## Cu2CoIrS4 [Pm]
DFT-r2SCAN results
Debye temperature from elastic constants: 303.0 K